Within rev-vdW-DF2//r2SCAN+rVV10, tricarbonyl(trimethylenemethane)ruthenium adsorbed on a full inhibitor layer of aniline (bound by aniline + OH* → C6H6N* + H2O; 2.7 per nm²) on amorphous TiO2 film surface with an areal OH density of 4.1/nm² (lateral cell area: 1.46 nm²) (remark: not checked against measurements; one patch of a glass that a learned potential made) is found to have a molecular ΔE_ads (negative for binding) of -0.80 eV. (cyclopentadienyl)tris(dimethylamido)hafnium adsorbed on a full inhibitor layer of trimethoxy(phenyl)silane (bound by SiPh(OMe)3 → SiC9H13O3* + ½ H2; 1.3 per nm²) on W(110) (clean surface) (lateral cell area: 1.48 nm²) was studied in rev-vdW-DF2//r2SCAN+rVV10 (remark: not checked against measurements), where its molecular ΔE_ads (negative for binding) equals -1.03 eV. (cyclopentadienyl)tris(dimethylamido)hafnium adsorbed on a full inhibitor layer of acetic acid (bound by AcOH → C2H3O2* + ½ H2; 6.7 per nm²) on Cu(111) (clean surface) (lateral cell area: 1.48 nm²) was studied in optB88-vdW//r2SCAN+rVV10 (remark: not checked against measurements), where its molecular ΔE_ads (negative for binding) equals -0.77 eV. RuO4 adsorbed on SiO2 (amorphous, dried, strained exposed Si, 1.4 free OH/nm²) (lateral cell area: 1.45 nm²) was studied in rev-vdW-DF2//r2SCAN+rVV10 (remark: not checked against measurements; one patch of a glass that a learned potential made; the slab has a lower form), where its molecular ΔE_ads (negative for binding) equals -0.64 eV.